DFT results

1. CaB2S4 (Cc, No. 9): DFT (r2SCAN) dNN(B–S) 1.78 angstrom, dNN(Ca–S) 2.87 angstrom
2. Ca2YbTaO6 (Pc): DFT (r2SCAN) dNN(Ta–O) 1.97 angstrom, dNN(Yb–O) 2.17 angstrom, dNN(Ca–O) 2.24 angstrom